Simulation summary

Formula	Symmetry	System	Theory	Result
SnGe5	P21/m	+1.5% biaxial strain in the (001) plane	HSE06 hybrid DFT	density of states within about 0.4 eV of the Fermi energy 0.032 states/eV per atom
Co$_6$InGa$_3$Al$_2$ intermetallic	Cm	-	r2SCAN meta-GGA	density of states within about 0.4 eV of the Fermi energy 0.586 states/eV per atom
FeCo6Ga3	P21/m	-1.5% uniaxial strain along [100]	r2SCAN meta-GGA	density of states within about 0.4 eV of the Fermi energy 0.486 states/eV per atom; spin polarization near E$_F$ -30.87 %; largest on-site spin moment 3.051 μB; energy relative to the unstrained structure 2.109 meV atom⁻¹; uniaxial stress (tension positive) -3.944 GPa
Pd$_3$TaTeSe$_7$	Pm	cell parameters taken from Pt$_3$TaTeSe$_7$	TASK	density of states within about 0.4 eV of the Fermi energy 0.392 states/eV per atom